Computed values

Formula; Symmetry; Case; Method; Remark; Result; experiment
Fe4Pd6ZnAg; I4/mmm; -; GGA-PBEsol; -; net magnetic moment μ 1.1 μB per atom; -
PtHfZr; No. 129; -; HSE06; -; volume 20 A^3/atom; -
La₂SbTe; No. 166; -; r²SCAN; without LO-TO splitting; highest optical phonon frequency at Γ 146 cm^-1; -
Pb₂STe; No. 166; -; HSE06; -; theoretical energy band gap 0.9 eV; -
CaCl2; Fm-3m; -; B3PW91; -; theoretical energy band gap 6.7 eV; CaCl2 (Pnnm): band gap = 10.5 eV (single crystal, XPS and quantum yield)
SnW₂S₃Se₃; No. 8; biaxial ε_∥ = +1.6%, (001) plane; optB88-vdW; -; theoretical energy band gap 0.2 eV; -
Ba2CrSbO6; Fm-3m; +1.5% biaxial strain in the (111) plane; GGA-PBEsol; -; volume 13 A^3/atom; -
ZnCs₄Sb₂; No. 166; in the Fr₄ZnSb₂ lattice; HSE06; without LO-TO splitting; highest optical phonon frequency at Γ 267 cm^-1; -
Ba₂SeTe; No. 123; -; r²SCAN; -; "lowest optical phonon frequency at Γ (imaginary shown as negative) 46.46 cm^-1; orientation-averaged phonon thermal conductivity at 300 K 3.342 W m⁻¹ K⁻¹; in-plane (⊥ c) lattice thermal conductivity at 300 K 3.426 W m⁻¹ K⁻¹; c-axis lattice thermal conductivity at 300 K 3.175 W m⁻¹ K⁻¹; isotopically pure lattice thermal conductivity κ_pure at 300 K, averaged over x, y and z 3.386 W m⁻¹ K⁻¹"; -
ZnAgYLa; No. 216; -; GGA-PBEsol; -; "density of states N(E) averaged over approximately E_F ± 0.2 eV 1.067 states/eV per atom; ⟨v_F⟩ 3.015 10⁵ m/s; Voigt–Reuss–Hill shear modulus 23.51 GPa; aggregate Young's modulus Y (VRH) 62.62 GPa; C11 81.53 GPa; C12 52.39 GPa"; -
Hg₂CdMgTe₄; No. 6; -; r²SCAN; -; electron effective mass m* 0.07 m0; -
PS; C2/c; at 3 GPa; DD-RSH-CAM; -; theoretical energy band gap 2.7 eV; -
Sn₂Si₃Ge₅; No. 160; -; HSE06; -; "theoretical minimum direct band gap 0.310 eV; hole effective mass m_h* harmonically averaged over directions 0.103 m0"; -
SnTl₂HgI₄; No. 12; -; r²SCAN; -; formation energy -0.7 eV/atom; -
wurtzite boron nitride; -; +1.2% strain applied along the [112̄0] axis; AM05; -; theoretical energy band gap 5.0 eV; unstrained BN (phase not stated): band gap = 6.4 eV (300 K, indirect)
delafossite silver indium oxide; -; -1.2% strain applied along the [11̄00] axis; r²SCAN; -; lowest optical phonon frequency at Γ (imaginary shown as negative) 80.21 cm^-1; -